First-principles data

## amorphous InGaZnO4 of low density (5.53 g/cm³), Ga atom (bonded to 4 O at 1.81 to 1.86 Å) (the 3rd highest in coupling of 3 such), defect-free, quenched sample 1
r2SCAN results
remark: such values missed their lab check; a learned potential made the glass
NQCC C_Q for Ga-71: 10.2 MHz
EFG tensor asymmetry: 0.35

## adsorbed O3 on an isolated S-deficient MoS2 monolayer, one out of every 16 upper-face S atoms being absent, coverage 0.72 per nm², reacted: split into O (on Mo) and O2 (unbound), 1 O-O bond opened
ωB97M-V//r²SCAN+rVV10 results
remark: not checked against measurements; other products may be lower
ΔE_ads, reactive, from the gas phase (exothermic < 0): -6.62 eV

## gas-phase dissociative ionization e⁻ + MoMeCl2 → MoMeCl + Cl⁺ + 2 e⁻
B2GP-PLYP-D3(BJ)//ωB97X-D3(BJ) results
remark: not checked against measurements
thermochemical threshold Eth(0 K): 16.99 eV

## non-crystalline In–Ga–Zn oxide with [In]:[Ga]:[Zn] = 1:3:2, Ga atom (neighbours O at 1.90, 1.95, 1.98 and 2.03 Å; H at 1.69 Å; nearest metal Zn at 2.82 Å; 1.69 Å from the defect) at an O vacancy holding one H (charge -1; as H on metal; the missing O was bonded to 1 Ga and 3 Zn; nearest metals Ga at 1.6 Å, Zn at 1.6 Å, Ga at 2.0 Å, Ga at 3.2 Å and Ga at 3.3 Å)
LAK on r²SCAN geometries results
remark: such values missed their lab check; a learned potential made the glass; it may ionize in a larger cell; metals trap two of the electrons, and in HSE06 such forms are almost never as stable as charge +1
NQCC C_Q for Ga-71: -20.3 MHz
EFG tensor asymmetry: 0.77

## bare Ru(0001) versus methylated amorphous SiO2 (a model of SiOCH), with 2.8 Si-CH3 and 1.4 OH per nm², initial uptake of bis(ethylcyclopentadienyl)ruthenium after the inhibitor butanoic acid (100 Pa; a full layer wherever it stays), precursor at 10 Pa
transition-state theory on optB88-vdW//r²SCAN+rVV10 (no better than guessing on published processes) results
remark: r2SCAN+rVV10 missed its lab check on sticking probabilities; first steps on ideal surfaces, not a film's selectivity; one patch of a glass that a learned potential made; the slab may have a lower form; this approach missed its lab check on selectivity; uptake on Ru(0001) is rough
log10 of the Ru(0001)/SiOCH uptake rate ratio at 150 °C: -23.8

## aluminum on the indium site with added hydrogen near the interface of a-HfO2 on a-In2O3, a-In2O3 side of interface 1, d = 3.0 Å
TASK results
remark: one site in one model; shallow levels aren't counted
thermodynamically stable charge state with EF at the valence band maximum of amorphous In2O3: 3 e
q at EF = E_CBM of amorphous In2O3: 1 e

## hydrogenated amorphous silicon carbide (SiC:H) with 42% H (modelled as Si40C44H60), one CH4 molecule, at one cell's lowest site, centred 2.35 Å from the nearest atom of the undisturbed glass, closest contact H to H 1.90 Å, at rest
r²SCAN+rVV10 results
remark: the glass is a bond-switching model
overall charge on the molecule by Bader partitioning: -0.02 e
maximum bond length in the molecule: 1.093 Å
largest shift in position of a host atom: 0.35 Å
energy cost of deforming the glass: 0.04 eV

## Cl* adlayer on NiSi(010) (Ni/Si termination, b < a < c), periodic surface cell of 1.16 square nanometres
RPBE//rev-vdW-DF2 results
remark: not checked against measurements
integral formation energy per adsorbate at 0.9 nm⁻², referred to gaseous Cl2: -1.88 eV
integral formation energy per adsorbate at 3.5 nm⁻², referred to gaseous Cl2: -1.86 eV
integral formation energy per adsorbate at 5.2 nm⁻², referred to gaseous Cl2: -1.77 eV
integral formation energy per adsorbate at 6.9 nm⁻², referred to gaseous Cl2: -1.61 eV
integral formation energy per adsorbate at 8.7 nm⁻², referred to gaseous Cl2: -1.42 eV
integral formation energy per adsorbate at 10.4 nm⁻², referred to gaseous Cl2: -1.20 eV

## outward diffusion of O at the Si-terminated NiSi2(111) surface, 2.0 O atoms/nm², from its most stable site 2.58 to 5.16 Å deep to that up to 2.58 Å deep
BEEF-vdW + harmonic transition-state theory on rescaled rev-vdW-DF2 geometries and vibrations results
remark: not checked against measurements; a whole plane shifted sideways, so it may depend on the slab's size
log₁₀(k/s⁻¹) at 200 °C: 4.3
log₁₀(k/s⁻¹) at 300 °C: 5.8
log₁₀(k/s⁻¹) at 400 °C: 6.8

## substitutional F on the O site in amorphous In-Ga-O (In:Ga = 3:1), site mean
r2SCAN results
remark: a learned potential made the glass; not checked against measurements; the sites that gave a value needn't be typical
reaction energy for filling the oxygen vacancy with ½F2 (charge state 0 → +1, Fermi level at the CBM, negative if favorable): -4.96 eV

## α-cristobalite SiO2(101) with 4.9 single silanols per nm², surface O atom (bonded to H and Si, and to Sn of the adsorbate; 0.3 Å below the adsorbate-free surface's top heavy atom; one of 2 alike) beside intact adsorbed SnF4, coverage 0.61 per nm²
PBEsol ΔSCF on r²SCAN+rVV10 geometries results
remark: its lab check passed, but had no case like this
O 1s binding energy (referenced to the vacuum level of the adsorbate-free surface, calibrated to one measured line): 539.60 eV
XPS chemical shift of O 1s from the substrate component: 1.66 eV

## non-crystalline In–Ga–Zn oxide with [In]:[Ga]:[Zn] = 4:2:3, Zn atom (bonded to 3 O; to 5 O without the defect; 1.96 Å from the defect) at an O vacancy (charge 0; the missing O was bonded to 1 In, 1 Ga and 2 Zn; nearest metals Ga at 1.7 Å, Zn at 1.9 Å, Zn at 2.0 Å, In at 2.9 Å and Ga at 3.2 Å)
LAK on r²SCAN geometries results
remark: such values missed their lab check; a learned potential made the glass; the sign means little, as η is near 1
⁶⁷Zn C_Q: 14.4 MHz

## gas-phase ion-pair formation e⁻ + HfCpH → HfH⁺ + Cp⁻ + e⁻
PBE0-D3(BJ)//ωB97X-D3(BJ) results
remark: not checked against measurements; a ground state's spin is unsure; a structure keeps a stray imaginary mode
thermochemical threshold Eth(0 K): 9.63 eV

## non-crystalline In–Ga–Zn oxide with [In]:[Ga]:[Zn] = 2:1:1, O atom (bonded to 2 In and 1 Ga; 3.22 Å from the defect) at an O vacancy (charge +2; the missing O was bonded to 4 In; nearest metals In at 2.1 Å, In at 2.5 Å, In at 2.6 Å, In at 2.7 Å and Zn at 3.6 Å)
LAK on r²SCAN geometries results
remark: such values missed their lab check; a learned potential made the glass
¹⁷O quadrupole coupling C_Q (eQV_zz/h): 4.19 MHz

## monoclinic HfO2 (space group P2_1/c, no. 14), point defect Os_Hf, M_tot = 1 μ_B at q = +3, M_tot = 2 μ_B at q = +2
HSE06 results
remark: such energies were too low in their lab check
vertical optical emission energy, conduction band to defect, charge +3 before capture: 4.38 eV

## tetragonal (P42/nmc) HfO2 doped with 12.5 at.% Te (cation basis), fully relaxed Hf28Te4O64 supercell, one special quasi-random structure
HSE06 results
remark: not checked against measurements; the tetragonal cell is distorted, and is tetragonal only on average
calculated bandgap energy (counting any defect levels): 4.89 eV